Computed values

BiTe4Tl3 (I4/mmm, no. 139) by HSEsol -> lowest zone-center optical phonon frequency (negative if imaginary) 21.83 cm⁻¹
Ag2Si2Y (I4/mmm, no. 139) by PBEsol -> lowest zone-center optical phonon frequency (negative if imaginary) 96.10 cm⁻¹
AsIn5NP3 (Imm2, no. 44) by PBEsol -> lowest zone-center optical phonon frequency (negative if imaginary) 43.44 cm⁻¹
La4O (Pm-3m) by r2SCAN -> lowest zone-center optical phonon frequency (negative if imaginary) 70.19 cm⁻¹